Simulation summary

[PET-MAD-S 1.6 (machine-learned potential)] Nb2WMo2 (C2/m), (100) surface plane, slab thickness = 13.0 Å: surface energy = 2.7 J/m²
[r²SCAN+D4] zinc-blende magnesium oxide, (110) surface plane, slab thickness = 6.5 Å (remark: doubtful: it includes the strain energy of another functional's geometry): surface energy = 1.5 J/m² [observed: MgO (Fm-3m): mean surface energy 1.2 J/m² (approximate)]
[PET-OMat-S (machine-learned potential)] Cs2SnBr2I4 (Imm2), (110) surface, 19.8 Å film: surface energy = 0.0 J/m²
[r²SCAN] Y2Si3N4O3 melilite, (100) surface plane, slab thickness = 11.4 Å (remark: doubtful: it includes the strain energy of another functional's geometry): surface energy = 2.8 J/m²
[GGA-PBE] CrGeTe2 (Pnnm), (001) surface plane, slab thickness = 4.1 Å: surface energy = 0.2 J/m²
[GGA-PBE] fluorite-type cobalt disilicide, (110) surface plane, slab thickness = 9.4 Å (remark: doubtful: it includes the strain energy of another functional's geometry): surface energy = 1.7 J/m²
[PET-OMAD-S (machine-learned potential)] PbSnO2 (R3m), (11-20) surface plane, slab thickness = 7.6 Å: surface energy = 0.0 J/m²
[GGA-PBE] Co2NiSi6 (P-3m1), (10-10) surface plane, slab thickness = 13.1 Å (remark: doubtful: it includes the strain energy of another functional's geometry): surface energy = 1.8 J/m²
[r²SCAN] TaAsP (C2/m), (100) surface plane, slab thickness = 16.1 Å: surface energy = 1.7 J/m²
[GGA-PBE] In3NAsSb (P3m1), (11-20) surface plane, slab thickness = 8.3 Å: surface energy = 0.1 J/m²
[GGA-PBE] ScAuGe (P63mc), (11-20) surface, 8.7 Å film: surface energy = 1.2 J/m²
[GGA-PBE] ordered PdGe0.5Si0.5 (Pmn21), (100) surface plane, slab thickness = 7.0 Å: surface energy = 1.1 J/m²
[GGA-PBE] ordered Hf0.5Zr0.5O2 (P-421m), (001) surface plane, slab thickness = 12.9 Å (remark: doubtful: it includes the strain energy of another functional's geometry): surface energy = 1.6 J/m²
[DFT-LDA] Na2PtH6 (Fm-3m), (110) surface plane, slab thickness = 10.2 Å (remark: doubtful: it includes the strain energy of another functional's geometry): surface energy = 0.3 J/m²
[DFT-LDA] Ni2ZnCu (Fm-3m), (110) surface plane, slab thickness = 6.0 Å: surface energy = 2.2 J/m²
[GGA-PBEsol] Ni2Al5 (C2/m), (100) surface plane, slab thickness = 8.9 Å: surface energy = 1.2 J/m²